Computed values

Task: estimate the r2SCAN+rVV10 result for C10H14Br2ClN (P-1).
Answer: mean electron mass 4.50 m_e

Task: estimate the r2SCAN+rVV10 result for Sr2SiS4 (Ama2).
Answer: electron density of states mass 3.0 m_e, effective density of conduction states at 300 K 1.3e+20 per cm³, distance to the next conduction band 0.00 eV, hole mass 1.8 m_e, hole density of states mass 1.8 m_e and effective density of valence states at 300 K 5.9e+19 per cm³

Q: What does r²SCAN give for Ca6Ag5In (Cmmm)?
A: The nearest neighbours (Ca–Ag) is 3.15 Å and the nearest neighbours (Ca–In) is 3.24 Å.

Q: What does HSE06 give for CsCrAs2O7 (P21/c)?
A: The calculated band gap is 4.37 eV.

Task: estimate the r²SCAN result for Y3RhAu2In3 (P-62m).
Answer: interband ε2 (0.5 eV) 27, interband ε2 (0.75 eV) 36, interband ε2 (1 eV) 25, interband ε2 (1.25 eV) 19, interband ε2 (1.5 eV) 14 and interband ε2 (2 eV) 22

Q: What does r2SCAN+rVV10 give for KLiYCl5 (C2/c)?
A: The hole mass (at 6° from the normal to the bc plane) is 4.0 m_e, the hole mass (along b) is 4.7 m_e and the hole mass (at 6° from c) is 8.4 m_e.

Task: estimate the r²SCAN result for MoNi5Pt6 (Immm).
Answer: mean Bader basin volume (Mo) 11.8 Å³, mean Bader basin volume (Ni) 10.1 Å³ and mean Bader basin volume (Pt) 16.5 Å³

Q: What does r²SCAN give for Sn-119 Mossbauer data on CoZnSn (Cmcm)?
A: The isomer shift against CaSnO3 or SnO2 (Sn) is 1.79 mm/s, the quadrupole splitting (Sn) is 0.81 mm/s, the field gradient Vzz (Sn) is -9.75 ×10²¹ V/m² and the field gradient's asymmetry (Sn) is 0.13.

Task: estimate the r2SCAN+rVV10 result for C5H6AgClN2O4 (P-1).
Answer: nearest neighbours (N–H) 1.02 Å, nearest neighbours (C–H) 1.08 Å, nearest neighbours (C–N) 1.35 Å, nearest neighbours (O–Cl) 1.45 Å and nearest neighbours (Ag–N) 2.13 Å

Task: estimate the r2SCAN+U result for Ba3Cu2RuO9 (C2/m).
Answer: net moment 0.00 μB/atom

Q: What does r²SCAN give for Ba2Bi2O5 (P4/mmm)?
A: The energy of formation is -2.00 eV/atom.

Q: What does r²SCAN give for Mg4RhPtSi2 (P-6m2)?
A: The resistivity times mean free path along worst axis is 381 ×10⁻¹⁶ Ω m².